crystal & space group & system & functional & remark & formation energy [eV] \\
\hline
Ir3Ni & #47 & neutral v(Ni), iridium-rich, 32 atoms/cell & TM & doubtful: it includes the strain energy of another functional's geometry & 2.11 \\
BaRuIn3 & Pm-3m & neutral In vacancy, 40-atom cell, from the pure elements & HSE06 hybrid DFT & doubtful: it includes the strain energy of another functional's geometry & 2.28 \\
Sr8AuAs5 & #82 & neutral v(Sr) (site 2 of 2), 28-atom supercell, elemental reference states & HSE06 hybrid DFT & doubtful: it includes the strain energy of another functional's geometry & 3.76 \\
Nb4ZnAlC2 & #187 & neutral Zn(C), 32-atom supercell, elemental reference states & HSE06 hybrid DFT & doubtful: it includes the strain energy of another functional's geometry & 5.89 \\
AgCrTiS4 & #3 & neutral Cr(Ti) (site 1 of 2), 28-atom supercell, elemental reference states & GAM & doubtful: it includes the strain energy of another functional's geometry & 1.69 \\
Hf3TiC2N2 & #123 & neutral Ti(Hf) (next to 2 C and 4 N), 32-atom supercell, elemental reference states & PET-OMat-S (machine-learned potential) & - & 0.44 \\
TiTcPtAl & #216 & neutral Ti(Pt), 32-atom supercell, elemental reference states & SCAN & - & 3.05 \\
Ti5NbAl2C4 & #156 & neutral Al(Ti) (site 3 of 5), 48-atom supercell, elemental reference states & r2SCAN+D3(BJ) & - & 1.84 \\
Zn7S6Se & Cm & neutral Zn vacancy (site 3 of 7), 28-atom cell, from the pure elements & HSE06 hybrid DFT & doubtful: it includes the strain energy of another functional's geometry & 5.32 \\
Sr3ZrAl2O9 & #164 & neutral v(O) (next to 1 Al and 1 Zr), 45-atom supercell, elemental reference states & TM & doubtful: it includes the strain energy of another functional's geometry & 0.61 \\
Ta2W3Mo2 & #12 & neutral N(i), 28-atom supercell, elemental reference states & optB88-vdW & doubtful: it includes the strain energy of another functional's geometry & -0.59 \\
In5AlAs5Sb & #156 & neutral In(i), 36-atom supercell, elemental reference states & r2SCAN meta-GGA & - & 2.45 \\
NbMoSe4 & - & neutral Mo vacancy in a sheet, 36-atom cell, from the pure elements & HSE06 hybrid DFT & doubtful: it includes the strain energy of another functional's geometry & 4.89 \\
InB4Sb5 & Cm & neutral Sb vacancy (next to 2 B), 30-atom cell, from the pure elements & PET-OMat-S (machine-learned potential) & doubtful & 0.83 \\
TaNiP & #62 & neutral B(i), 24-atom supercell, elemental reference states & HSE06 hybrid DFT & doubtful: it includes the strain energy of another functional's geometry & 3.47 \\
W3Cr2N5 & #187 & neutral v(W) (site 1 of 2), 40-atom supercell, elemental reference states & rMS-RPBEl & doubtful: it includes the strain energy of another functional's geometry & -1.45 \\
La2MnIr3Si4 & #115 & neutral Mn(La), 30-atom supercell, elemental reference states & PET-OMat-S (machine-learned potential) & - & 3.43 \\
InGa3N4 & #25 & neutral Ga(In), 32-atom supercell, elemental reference states & MACE-MPA-0 (machine-learned potential) & - & -1.20 \\
TaNbCo5Ni & #123 & neutral v(Ni), 32-atom supercell, elemental reference states & MACE-MPA-0 (machine-learned potential) & - & 2.31 \\
CsGaH4 & #62 & neutral v(Ga), 48-atom supercell, elemental reference states & DFT-LDA & doubtful & 1.88 \\
SrBeAsH & #129 & neutral As(Be), 32-atom supercell, elemental reference states & DFT-LDA & doubtful: it includes the strain energy of another functional's geometry & 2.63 \\
Pd6CuBi & P4/mmm & neutral Cu-on-Pd antisite (next to 2 Bi, 2 Cu and 8 Pd), 32-atom cell, from the pure elements & HSE06 hybrid DFT & doubtful: it includes the strain energy of another functional's geometry & -0.01 \\
ScPt2Zn & #139 & neutral Sc(Pt), 32-atom supercell, elemental reference states & MACE-MPA-0 (machine-learned potential) & - & 1.31 \\
CaPt2B2C & #139 & neutral v(B), 30-atom supercell, elemental reference states & PET-MAD-S 1.6 (machine-learned potential) & - & 3.26 \\
Ta3GaC2 & #194 & neutral v(Ta) (3-fold site), 48-atom supercell, elemental reference states & HSE06 hybrid DFT & doubtful: it includes the strain energy of another functional's geometry & 3.40 \\
Mg2Ir3Zn6 & C2/m & neutral Ir vacancy (next to 1 Ir, 3 Mg and 8 Zn), 33-atom cell, from the pure elements & r2SCAN meta-GGA & - & 1.22 \\
pyrite-type palladium dinitride & - & neutral H(i), palladium-rich, 48 atoms/cell & TM & doubtful: it includes the strain energy of another functional's geometry & 1.03 \\
Ba2MgSeO6 & #225 & neutral H(i), 40-atom supercell, elemental reference states & BLYP & doubtful: it includes the strain energy of another functional's geometry & 0.45 \\
Bi2AsTe & R-3m & neutral Bi vacancy, 32-atom cell, from the pure elements & r2SCAN meta-GGA & - & -0.26 \\
TiTaNb & P3m1 & neutral Ta-on-Nb antisite, 27-atom cell, from the pure elements & r2SCAN meta-GGA & - & 0.07 \\
Cs2ScAgF6 & #225 & neutral Ag(Sc), 40-atom supercell, elemental reference states & PET-OMat-S+D3(BJ) (machine-learned potential) & - & 10.82 \\
Hf3Co & #63 & neutral v(Hf) (15-fold site), cobalt-rich, 24 atoms/cell & MACE-MPA-0 (machine-learned potential) & - & 2.66 \\